1. Sc,Mo-codoped polar orthorhombic HfO<sub>2</sub> (Pca2₁) with 12.5% Sc and 6.25% Mo on the cation sites, stress-free, one quasi-random Hf26Sc4Mo2O64 cell, single domain, axis 1 the long one and 3 along the polarization as counted from fluorite: r2SCAN meta-GGA (remark: not checked against measurements) C<sub>44</sub> 87 GPa, C<sub>55</sub> 72 GPa, C<sub>66</sub> 115 GPa
2. o-HfO<sub>2</sub> (Pca2_1) anion-doped with S on 1.56% of the anion sublattice, stress-free, Hf32O63S cell, single domain, axis 1 the long one and 3 along the polarization as counted from fluorite: DFT (PBEsol) (remark: not checked against measurements) C<sub>44</sub> 88 GPa, C<sub>55</sub> 92 GPa, C<sub>66</sub> 130 GPa
3. polar orthorhombic (space group No. 29) HfO<sub>2</sub> co-substituted with Al (3.12% of cation sites) and Sc (3.12% of cation sites) plus compensating O-site vacancies (1.56% of O sites), stress-free, one quasi-random Hf30AlScO63 cell, single domain, axis 1 the long one and 3 along the polarization as counted from fluorite: HSE06 hybrid DFT (remark: not checked against measurements) C<sub>44</sub> 94 GPa, C<sub>55</sub> 76 GPa, C<sub>66</sub> 122 GPa
4. polar orthorhombic (space group No. 29) Hf<sub>0.5</sub>Zr<sub>0.5</sub>O<sub>2</sub> co-substituted with La (12.5% of cation sites) and Ti (6.25% of cation sites) plus compensating O-site vacancies (3.12% of O sites), stress-free, one quasi-random Hf13Zr13La4Ti2O62 cell, single domain, axis 1 the long one and 3 along the polarization as counted from fluorite: r2SCAN meta-GGA (remark: not checked against measurements) C<sub>44</sub> 63 GPa, C<sub>55</sub> 54 GPa, C<sub>66</sub> 80 GPa